{"compound": "La-Au compound La2Au", "space_group": "Pnma", "system": "Ag-for-Au substitution (Ag_Au), 1 in 8", "method": "r²SCAN+rVV10", "substitution energy [eV]": 1.35}
{"compound": "ordered ZrIn0.5Al0.5", "space_group": "I-4m2", "system": "Ti-for-Zr substitution (Ti_Zr) (site 1 of 2), 1 in 18", "method": "r²SCAN", "substitution energy [eV]": 0.32}
{"compound": "In5AlSb6 (indium aluminum antimonide)", "space_group": "P-4m2", "system": "As-for-Sb substitution (As_Sb) (site 2 of 3), 1 in 24", "method": "PBEsol", "substitution energy [eV]": -0.22}
{"compound": "Sr2Pd4CuSi3", "space_group": "P-4m2", "system": "Sb substituting for Si (4-fold site), 1 in 12", "method": "PBEsol", "substitution energy [eV]": -0.22}